Compound	Space group	System	Functional	Result
Ca2MgSbBi(100) slab	Cmc2_1	9.4 Å thick film	DFT-r2SCAN	electron affinity 3.22 eV
Cu4ScLa	P6/mmm	-	DFT-HSE06	density of states within about 0.4 eV of the Fermi energy 0.558 states/eV per atom